DFT results

According to HSE06, the (001) surface of Ag7Al3 [P-1] (14.0 Å film) (remark: doubtful: it includes the strain energy of another functional's geometry) has a surface energy σ of 1.15 J/m2. At the LDA level, the (010) surface of MgCdHgS3 [Imm2] (10.3 Å film) shows an electron affinity χ of 4.73 eV. In experiments on BaO (phase not stated), the electron mass is 0.59 m_e (600 K, Hall mobility). According to rev-vdW-DF2, rock-salt BaO [Fm-3m] has an effective mass of electrons of 0.50 m_e. At the SG4 level, ordered Cs0.5K0.5C [Pnma] shows a calculated direct band gap of 3.498 eV. At the HSE06 level, the (110) surface of Mg4CuO5 [I4/mmm] (6.3 Å film) (remark: doubtful) shows a calculated band gap of 1.16 eV. At the r2SCAN level, Mg substituting for Bi in Bi2Se3O10 [C2/c] (1 in 4) shows a net magnetic moment of the simulation cell (spin only) of 1 Bohr magnetons and a largest local magnetic moment (spin contribution) of 0.202 Bohr magnetons. At the r2SCAN+SOC level, ScZrTiAl [P4/nmm] shows an average DOS within approximately ±0.4 eV of the Fermi level of 0.965 states/eV per atom. At the PBEsol level, the MoBiF6(10-10) surface [R-3] (slab thickness = 4.9 Å) shows an electron affinity χ of 3.74 eV. According to PBEsol, Hf3O [P6_322] has a heat of formation of -1.46 eV atom⁻¹. According to r2SCAN, Ba3As [R-3m] has a heat of formation of -0.77 eV atom⁻¹. According to rVV10, In3LaY2Ga3 [Amm2] has an average DOS within approximately ±0.4 eV of the Fermi level of 0.584 states/eV per atom. According to r2SCAN, LiBaBO3 [P21/c] has a calculated largest eigenvalue gap in the neighborhood of the Fermi level of 5.046 eV and a calculated E_gap (HOMO-LUMO) of 5.046 eV. At the rSCAN level, ordered Zr1.5Ti0.5B [Cm] (remark: doubtful: it includes the strain energy of another functional's geometry) shows a mixing enthalpy with respect to C2/m Zr2B and C2/m Ti2B of 38.23 meV atom⁻¹. At the PBEsol level, PbSnSTe [Cm] shows a wavenumber of the lowest-lying optical phonon at the Brillouin zone centre (negative if imaginary) of 23.90 cm⁻¹. At the PBEsol level, Sr2Au4Ga3Ge [C222] (remark: doubtful: it relaxed to a cell whose proportions differ from the given one's by over 8%) shows an average DOS within approximately ±0.4 eV of the Fermi level of 0.413 states/eV per atom. According to PBEsol, substitutional tin on the indium site (site 3 of 3) in In5Ga2Sb7 [F222] (1-in-15 replacement) has a substitution energy E_sub of 0.04 eV.